Calculated properties

| crystal | system | functional | remark | initial-state O 1s binding-energy shift (relative to its element's mean in the defect-free film) [eV] | initial-state O 1s binding-energy shift (relative to the same atom without the defect) [eV] |
|---|---|---|---|---|---|
| InGaZnO₄ with an amorphous structure | O atom (bonded to 2 In and 1 Ga; 2.26 Å from the defect) at interstitial H (charge +1; as a hydroxyl; nearest metals Ga at 2.5 Å, In at 2.7 Å, In at 2.8 Å, Ga at 3.1 Å and In at 3.1 Å) | r²SCAN | not checked against measurements; a learned potential made the glass; without the cell's charged background, about 0.2 eV higher per unit of positive charge; with the core hole its sign may differ | 0.12 | 0.14 |